Ti-Mo-Al compound TiMoAl₆ (P4/mmm, tetragonal), uniaxial [001] strain of +2% by LDA (remark: doubtful: it includes the strain energy of another functional's geometry) => energy relative to the unstrained cell 11.12 meV/atom
GaAlP2 (P3m1), -3% uniaxial strain along [11-20], other dimensions held by r2SCAN => energy relative to the unstrained cell 10.04 meV/atom, uniaxial stress, positive in tension -5.372 GPa
Pd-Ni-In compound PdNi₆In₅ (Imm2, orthorhombic), ε_biax = +2% in the (001) plane by SevenNet-l3i5 (machine-learned potential) => energy relative to the unstrained cell 6.204 meV/atom, mean in-plane stress, positive in tension 2.875 GPa
gallium aluminum nitride (GaAlN₂) (P3m1, trigonal), under biaxial strain of +2% in the (0001) plane, other dimensions fixed by PBE+D3 => energy relative to the unstrained cell 12.49 meV/atom, mean in-plane stress, positive in tension 8.845 GPa
Hf2SnSiO8 (P-1), +1% biaxial strain in the (010) plane by PBE (remark: doubtful: it includes the strain energy of another functional's geometry) => energy relative to the unstrained cell -3.854 meV/atom
lead zirconium tin oxide (Pb₂ZrSnO₆) (Amm2, orthorhombic), ε_biax = +2% in the (001) plane by MACE-MPA-0 (machine-learned potential) => energy relative to the unstrained cell 7.418 meV/atom, mean in-plane stress, positive in tension 3.992 GPa
ZrTiN2 (P4/mmm), +0.75% biaxial strain in the (100) plane by MACE-MPA-0 (machine-learned potential) => energy relative to the unstrained cell 1.701 meV/atom, mean in-plane stress, positive in tension 3.249 GPa
iron silicide (Fe₂Si₃) (P4̄c2, tetragonal), under biaxial strain of +2.25% in the (001) plane, other dimensions fixed by PET-OMAD-S (machine-learned potential) => energy relative to the unstrained cell 17.26 meV/atom, mean in-plane stress, positive in tension 9.998 GPa
Ba₂SrPbHf₄O₁₂ (I4/mmm, tetragonal), uniaxial [100] strain of -1.6% by PBE => energy relative to the unstrained cell 2.788 meV/atom, uniaxial stress, positive in tension -3.761 GPa
beta-Si3N4 (P63/m), +1% uniaxial strain along [0001], other dimensions held by PBEsol => energy relative to the unstrained cell 1.589 meV/atom, uniaxial stress, positive in tension 5.130 GPa
wurtzite aluminum antimonide, ε_biax = -1% in the (112̄0) plane by SevenNet-l3i5 (machine-learned potential) => energy relative to the unstrained cell 1.377 meV/atom, mean in-plane stress, positive in tension -0.735 GPa
indium gallium nitride (InGa₂N₃) (Cm, monoclinic), ε_biax = +1% in the (100) plane by GFN1-xTB (tight binding) => energy relative to the unstrained cell 1.641 meV/atom, mean in-plane stress, positive in tension 1.801 GPa